Calculated properties

| Compound | Theory | Result |
|---|---|---|
| ScPt₃(100) on a boron phosphide (100) substrate, lattice match 2 | r2SCAN+rVV10 | d_min (film–substrate) 2.17 angstrom |
| copper(111) on a silver molybdate (110) substrate | r2SCAN+rVV10 | d_min (film–substrate) 2.00 angstrom; interfacial dipole energy -0.239 eV |
| Pnma TiSi(001) on P21/m HfSe3(001) | r2SCAN+rVV10 | d_min (film–substrate) 2.48 angstrom; interfacial dipole energy -0.964 eV |
| Cmcm TaB(010) on Pmn21 Te2SO7(010) | r2SCAN+rVV10 | d_min (film–substrate) 2.11 angstrom; interfacial dipole energy -1.91 eV |
| silver(100) on a Ba₂ZnO₃(001) substrate | r2SCAN+rVV10 | d_min (film–substrate) 2.43 angstrom; interfacial dipole energy 1.78 eV |
| I41md TaAs(103) on R-3m Sb2Te3(0001) | r2SCAN+rVV10 | d_min (film–substrate) 2.99 angstrom; interfacial dipole energy 0.418 eV |
| copper(100) on an aluminum arsenide (100) substrate | r2SCAN+rVV10 | d_min (film–substrate) 2.38 angstrom; interfacial dipole energy -1.36 eV |
| niobium(110) on a Ca₄P₂O(001) substrate, lattice match 2 | r2SCAN+rVV10 | d_min (film–substrate) 2.65 angstrom; interfacial dipole energy 2.77 eV |
| VNi₃(001) on a NaMgAs(001) substrate | r2SCAN+rVV10 | d_min (film–substrate) 2.48 angstrom; interfacial dipole energy 2.97 eV |
| Cu₂CdSiTe₄(110) on a cuprous oxide (110) substrate | r2SCAN+rVV10 | d_min (film–substrate) 1.93 angstrom |
| NbGa₃(112) on a bismuth oxide (010) substrate | r2SCAN+rVV10 | d_min (film–substrate) 1.81 angstrom; interfacial dipole energy 0.900 eV |
| hexagonal carbon(0001) on a germanium(100) substrate | r2SCAN+rVV10 | d_min (film–substrate) 3.37 angstrom; interfacial dipole energy -0.194 eV |
| Pd₇Se₄(010) on a hafnium trisulfide (001) substrate | r2SCAN+rVV10 | d_min (film–substrate) 2.31 angstrom; interfacial dipole energy -0.506 eV |
| zinc gallate (110) on a cubic carbon(110) substrate, lattice match 2 | r2SCAN+rVV10 | d_min (film–substrate) 1.42 angstrom |
| Fm-3m Ag(111) on P63mc ZnO(11-20) | r2SCAN+rVV10 | d_min (film–substrate) 2.35 angstrom; interfacial dipole energy -0.504 eV |
| Pmn21 Ag3PS4(010) on Fd-3m Si(111) | r2SCAN+rVV10 | d_min (film–substrate) 2.12 angstrom |
| ScPt(110) on a cobalt aluminate (110) substrate | r2SCAN+rVV10 | d_min (film–substrate) 1.98 angstrom; interfacial dipole energy -1.11 eV |
| Pm-3m Ni3Si(110) on Pnma SrCaSn(100) | r2SCAN+rVV10 | d_min (film–substrate) 2.59 angstrom; interfacial dipole energy 2.46 eV |
| indium(001) on a potassium chloride (100) substrate | r2SCAN+rVV10 | d_min (film–substrate) 3.02 angstrom; interfacial dipole energy 0.745 eV |
| gold(111) on a zirconium triselenide (001) substrate | r2SCAN+rVV10 | d_min (film–substrate) 2.67 angstrom; interfacial dipole energy 0.244 eV |
| Ta₂Se(001) on a Ba₂ZrO₄(001) substrate | r2SCAN+rVV10 | d_min (film–substrate) 3.12 angstrom; interfacial dipole energy 0.473 eV |
| P42/mnm IrO2(101) on Cmcm BaPdS2(010) | r2SCAN+rVV10 | d_min (film–substrate) 2.46 angstrom; interfacial dipole energy 2.11 eV |
| Pm-3m ScPt3(111) on Fm-3m Mg2Sn(111) | r2SCAN+rVV10 | d_min (film–substrate) 2.62 angstrom; interfacial dipole energy 1.81 eV |
| Pm-3m NiAl(110) on P4/nmm Ba2OTe(001) | r2SCAN+rVV10 | d_min (film–substrate) 2.80 angstrom; interfacial dipole energy 1.80 eV |
| ErMg(110) on an aluminum antimonide (110) substrate | r2SCAN+rVV10 | d_min (film–substrate) 2.79 angstrom; interfacial dipole energy -0.513 eV |
| rhodium(111) on a barium magnesium fluoride (010) substrate | r2SCAN+rVV10 | d_min (film–substrate) 2.34 angstrom; interfacial dipole energy 1.05 eV |
| niobium(100) on a lead polonide (100) substrate | r2SCAN+rVV10 | d_min (film–substrate) 2.97 angstrom; interfacial dipole energy -0.420 eV |
| Ag₃Sn(100) on an aluminum nitride (101̄0) substrate | r2SCAN+rVV10 | d_min (film–substrate) 2.21 angstrom; interfacial dipole energy 0.320 eV |
| hafnium(101̄0) on an AlGaN₂(010) [wurtzite (10-10)] substrate | r2SCAN+rVV10 | d_min (film–substrate) 2.02 angstrom; interfacial dipole energy -0.494 eV |
| Pm-3m CuAu3(100) on P63mc BeO(10-10) | r2SCAN+rVV10 | d_min (film–substrate) 2.13 angstrom; interfacial dipole energy 0.612 eV |
| titanium nitride (100) on a cubic cadmium sulfide (100) substrate | r2SCAN+rVV10 | d_min (film–substrate) 2.39 angstrom; interfacial dipole energy -1.09 eV |
| ZrRh₃(110) on an orthorhombic strontium zirconate (010) substrate | r2SCAN+rVV10 | d_min (film–substrate) 2.08 angstrom; interfacial dipole energy 1.07 eV |